r²SCAN+rVV10 run on one Na atom on free-standing pristine monolayer 1H-WSe2, at 2% biaxial tension, where it lands finished: Bader partial charge of sodium = 0.90 e, nearest-neighbor Na–Se distance = 2.86 Å